Simulation summary

Task: estimate the scalar-relativistic MP2 result for a single gas-phase pair of neutral Li and Pd atoms (lowest state found, E(AB) − E(A) − E(B)) (remark: not checked against measurements).
Answer: interaction energy ΔE_int at 0.1 Å 9309.6 eV, interaction energy ΔE_int at 0.125 Å 6410.0 eV, interaction energy ΔE_int at 0.15 Å 4643.3 eV, interaction energy ΔE_int at 0.2 Å 2733.1 eV, interaction energy ΔE_int at 0.25 Å 1772.4 eV and interaction energy ΔE_int at 0.3 Å 1193.5 eV

Task: estimate the r²SCAN+rVV10//rev-vdW-DF2 result for CCN adsorbed on Al-terminated Al3Ta(110) (remark: the same calculation in rev-vdW-DF2 missed its lab check).
Answer: formation energy relative to CH4(g), NH3(g) and H2(g) 4.15 eV

Task: estimate the r²SCAN+rVV10//rev-vdW-DF2 result for HCl* + * → Cl* + H* on Al/Ir-terminated IrAl(110), with * a surface site (remark: the same calculation in rev-vdW-DF2 missed its lab check; the saddle is mainly another motion than the bond's breaking).
Answer: intrinsic activation energy of the surface step, from the adsorbed reactant 0.01 eV and E_a,app (from the gas-phase reactant) -0.27 eV

Q: What does r²SCAN+rVV10 give for a C atom (bonded to 2 H, O and C) of intact adsorbed EtOH on clean (001)-oriented monoclinic HfO2 surface (adsorbed at an areal density of 0.95/nm²) (remark: the surface is metastable, as it has a lower form; at best metastable, as a reacted form is lower)?
A: The r(C-H) is 1.09 Å, the r(C-O) is 1.47 Å, the d(C–C) is 1.51 Å and the height above the topmost non-hydrogen atom of the adsorbate-free surface is 2.0 Å.